rhombohedral KTa(BO3)2 in R-3, #148
functional: HSE06
calculated min. direct gap: 5.16 eV

hexagonal CuCd3 intermetallic in P63/mmc, #194, face: (0 0 1)
functional: r2SCAN, with faces that a learned potential relaxed and DFT didn't
formation energy of a 5 nm nanoparticle from MLIP-relaxed slabs (no DFT relaxation): 0.185 eV atom⁻¹

tetragonal TlCl2 (thallium chloride) in I41/a, #88, (114)-oriented surface
functional: r2SCAN+rVV10
γ_surf: 0.21 J m-2

monoclinic PbBiO(PO4) in C2/m, #12, element: O, temperature: 1200, vacancies: 2
functional: PET-MAD, by classical dynamics
remark: an upper limit
base-10 logarithm of the oxygen tracer diffusivity D* (or its upper bound) at 1200 K and 2% vacancies on the O sublattice, by MD using a universal MLIP: -7.33 cm²/s
log₁₀ O-ion conductivity (or upper bound) at 1200 K with 2% O vacancies from MD with a universal interatomic potential: -1.94 S/cm

Sr3MgV2O9 in P-3m1, compare: mixture
functional: PBE
DFT-PBE atomic volume: 11.93 Å³ per atom
PBE formation energy: -2.728 eV atom⁻¹

monoclinic Nd2ZnTiO6 (neodymium zinc titanium oxide) in P21/c, #14, (112)-oriented surface
functional: r2SCAN
remark: 4f levels left out
valence band maximum below the vacuum level: 6.16 eV

orthorhombic CaAuAl intermetallic in Pnma, #62
functional: PBE
density ρ: 6.74 g cm⁻³
decomposition energy (negative if stable): -51 meV/atom
E_coh: 3.50 eV atom⁻¹
total density of states (TDOS) at EF: 0.38 per eV per atom

trigonal Hf2N2S in P-3m1, #164
functional: HSE06
calculated band-gap energy: 1.77 eV

orthorhombic NiTh2N3 (nickel thorium nitride) in Immm, #71
functional: r2SCAN
mean atomic volume: 14.2 Å³ per atom

monoclinic LiPa9 intermetallic in C2/m, #12
functional: r2SCAN
net spin moment: 0.00 μ_B/atom

antiperovskite Ba3SnO, (211)-oriented surface
functional: PBE
γ_surf: 0.49 J m-2

orthorhombic KSrBi2O6 (potassium strontium bismuth oxide) in Pmn21, #31
functional: r2SCAN
calculated band-gap energy: 0.00 eV